## Sc-Zr-Cu compound Sc4ZrCu in P4/mmm, neutral copper self-interstitial (Cu_i), 24-site supercell, all Δμ = 0 relative to the elemental phases
SevenNet-l3i5 (machine-learned potential) results
defect formation energy: 0.66 eV

## Ga3AlN3P in R3m, O substituting for N, 1 in 12
DFT-r2SCAN results
remark: doubtful
substitutional energy: -2.36 eV

## ZnAl4GeN6 in Cm, neutral aluminum vacancy (V_Al) (site 1 of 2), 36-atom host supercell
DFT-r2SCAN results
average outward displacement of the defect's nearest neighbors: 0.250 Å
maximum displacement of a host atom from its unrelaxed position: 0.298 Å

## Au-Ag-Cu compound AuAgCu2 in Pmmm, neutral silver-on-copper antisite (Ag_Cu), 32-site supercell, all Δμ = 0 relative to the elemental phases
DFT-PBEsol results
defect formation energy: 0.14 eV

## SrMnZrN3 in P21/m
MACE-MPA-0 (machine-learned potential) results
lowest Γ-point phonon frequency excluding acoustic modes (imaginary reported as negative): 87.16 1/cm

## gold silicide Au6Si in P4/mmm, neutral gold vacancy (V_Au) (site 2 of 3), 28-atom host supercell
DFT-PBEsol results
electronic density of states near the Fermi level (within about 0.4 eV): 0.327 states/eV per atom

## Ti4Ga3 in Cmmm
DFT-HSE06 results
cell volume per atom: 15.6 Å3/atom

## Al3Ga5C6 in Pm
PET-OMat-S (machine-learned potential) results
bulk modulus K: 141 GPa

## YZnIn2 in P4/mmm
DFT-r2SCAN results
electronic density of states near the Fermi level (within about 0.4 eV): 0.337 states/eV per atom

## Ba-Sr-Ag compound Ba2SrAg in R3m
TASK results
electronic density of states near the Fermi level (within about 0.4 eV): 0.954 states/eV per atom

## La2OS2 in Cmc21
DFT-HSE06 results
E_form: -2.87 eV/atom

## tantalum tin selenide TaSn3Se8 in P-3m1, neutral selenium-on-tin antisite (Se_Sn) (site 2 of 2), 36-atom host supercell
DFT-r2SCAN results
electronic density of states near the Fermi level (within about 0.4 eV): 0.214 states/eV per atom

## Mg-Sc-Pd compound Mg2ScPd3 in P4/mmm
WC results
electronic density of states near the Fermi level (within about 0.4 eV): 0.451 states/eV per atom

## CrTi2ZrN4 in P4/mmm, neutral Zr vacancy, 32-atom cell, from the pure elements
DFT-r2SCAN results
defect formation energy: 4.14 eV

## Ti3B4 in C2/m, C substituting for B (3-fold site), 1 in 20
DFT-r2SCAN results
unit cell dimension a: 4.444 Å
unit-cell parameter b: 13.66 Å
c-axis length: 3.020 Å
mean dopant–neighbour distance over the 3 closest atoms: 1.716 Å
per-atom volume change ΔV/V0: -0.759 %

## Ga2Te5 in I4/m, Nb substituting for Ga, 25% Nb
DFT-r2SCAN results
unit cell dimension a: 8.137 Å
c-axis length: 7.044 Å
mean dopant–neighbour distance over the 4 closest atoms: 2.753 Å
per-atom volume change ΔV/V0: 1.478 %

## Zr-Ga compound Zr5Ga3 in I4/mcm, (101)-oriented surface, slab thickness = 11.9 Å
N12 results
remark: doubtful: it includes the strain energy of another functional's geometry
surface energy γ: 1.92 J/m²

## Cd2Hg2Se3Te in P1, gallium dopant on a mercury site (Ga_Hg) (next to 2 Se and 2 Te), 1-in-8 replacement
DFT-PBEsol results
substitutional energy: -0.16 eV

## Ca-La-Ag compound CaLa2Ag6 in P6/mmm, neutral silver vacancy (V_Ag), 27-atom host supercell
DFT-r2SCAN results
average outward displacement of the defect's nearest neighbors: -0.074 Å
maximum displacement of a host atom from its unrelaxed position: 0.075 Å

## Li3TaO4 in C2/m, (010) surface, 6.1 Å film
mBEEF results
E_vac − E_CBM: 2.40 eV

## SiTe in P-3m1, ultrathin sheet, 1-layer
r²SCAN+rVV10 results
electronic density of states near the Fermi level (within about 0.2 eV): 0.097 states/eV per atom

## titanium selenide TiSe2 in P63/mmc
TM results
remark: doubtful: it includes the strain energy of another functional's geometry
E_form: -1.12 eV/atom

## Ti-Ni-Cu-Al compound TiNiCu4Al2 in Pmmm, neutral nickel-on-titanium antisite (Ni_Ti), 32-site supercell, all Δμ = 0 relative to the elemental phases
DFT-HSE06 results
remark: doubtful: it includes the strain energy of another functional's geometry
defect formation energy: -0.10 eV

## Ir2Si in Fm-3m, (311) surface, 11.8 Å film
HSEsol results
remark: doubtful: it includes the strain energy of another functional's geometry
surface energy γ: 2.76 J/m²

## In2Ga2BAs5 in I-4m2
SCAN0 results
computed largest eigenvalue gap in the neighborhood of the Fermi level: 1.410 eV
computed energy of the lowest unoccupied state relative to the highest occupied state: 1.410 eV

## SnGe4Se2Te3 in R3m
MS-PBEl results
remark: doubtful: it includes the strain energy of another functional's geometry
E_form: -0.11 eV/atom

## Sc4CSe2S in I-4m2
DFT (LDA) results
E_form: -1.58 eV/atom

## magnesium zinc oxide MgZnO2 in Cmmm, nitrogen dopant on an oxygen site (N_O) (site 3 of 4), 1-in-12 replacement
DFT-r2SCAN results
unit cell dimension a: 4.256 Å
unit-cell parameter b: 12.74 Å
c-axis length: 4.221 Å
mean dopant–neighbour distance over the 6 closest atoms: 2.102 Å
per-atom volume change ΔV/V0: 0.220 %

## Ti-Sn compound Ti3Sn in Pm-3m, magnesium dopant on a titanium site (Mg_Ti), 1-in-24 replacement
DFT-HSE06 results
electronic density of states near the Fermi level (within about 0.4 eV): 0.891 states/eV per atom

## La2C2O in C2/c
SevenNet-l3i5 (machine-learned potential) results
E_form: -1.34 eV/atom

## Sr4SbBr5 in C2/m, (010) surface, 9.2 Å film
DFT-r2SCAN results
computed electronic band gap: 1.43 eV

## BaMn2Bi2 in I4/mmm, (101) surface, 12.9 Å film
HSEsol results
remark: not the ground state; doubtful: it includes the strain energy of another functional's geometry
surface energy γ: 1.08 J/m²